Computed values

With rev-vdW-DF2, we obtain for the reaction Al(C2H5)2(EtCp)* → Al(C2H5)2* + (EtCp)* on Al-terminated Ni2Al3(10-11) a breaking Al-C bond distance at the TS of 2.59 angstrom, a TS imaginary mode frequency with a frozen slab (absolute value) of 34 cm-1, a transition-state net Bader charge of the adsorbate of -1.81 e and a ZPVE correction to the forward barrier height of -0.01 eV.